{"compound": "LaAg2Bi2", "space_group": "P4/nmm, No. 129", "method": "r2SCAN meta-GGA", "net moment [μB per atom]": 0.00}
{"compound": "alpha-Mn-type Ti5Re24", "method": "r2SCAN meta-GGA", "net moment [μB per atom]": 0.00}
{"compound": "Y4SbTe3", "space_group": "Cmmm, No. 65", "method": "r2SCAN meta-GGA", "net moment [μB per atom]": 0.00}
{"compound": "Zr4TaN4", "space_group": "I4/m, No. 87", "method": "r2SCAN+rVV10", "net moment [μB per atom]": 0.00}